First-principles data

Compound  Space group  Method  Remark  Result
In(101)–rock salt-structured KCl(001) interface  -  r2SCAN+rVV10  this method failed a lab check: a work of adhesion's change between two substrates  separation work 0.250 J m⁻²; work of adhesion (capped at twice the metal surface energy) 0.250 J m⁻²; Young's contact angle 121 deg
film of BaO2(001) on Ba4As2O(001)  -  r2SCAN+rVV10  -  ideal work of separation (W_sep) 0.482 J m⁻²; closest atomic contact across the interface 2.94 Å; interface dipole -0.136 eV
RaZnO2  P3121  DFT (r2SCAN)  -  magnetic moment per atom 0.00 μ_B/atom
Al0.1875Ga0.8125N/In0.125Ga0.875N heterostructure (substrate: GaN(0001))  -  HSE06+SOC  -  ΔEc (second layer relative to the first layer) -0.547 eV; calculated band gap Eg of the first layer 3.57 eV; calculated band gap Eg of the second layer 2.75 eV
F-43m GaP(110) on I41/a CaWO4(001), fit 2  -  r2SCAN+rVV10  -  ideal work of separation (W_sep) 0.582 J m⁻²; closest atomic contact across the interface 2.05 Å; interface dipole 0.430 eV
Mo(110)–Ti-terminated 312 MAX-structured Ti3SiC2(0001) interface  -  r2SCAN+rVV10  -  separation work 4.92 J m⁻²; work of adhesion (capped at twice the metal surface energy) 4.92 J m⁻²; Young's contact angle 62.6 deg; interlayer distance at the interface 2.44 Å
film of Ti(0001) on Be(0001)  -  r2SCAN+rVV10  -  ideal work of separation (W_sep) 4.18 J m⁻²; closest atomic contact across the interface 2.32 Å; Φ(film) − Φ(substrate) -0.792 eV
SiGe(110) contacted by RhGe  -  DFT (r2SCAN)  -  interface energy per unit area 0.801 J m⁻²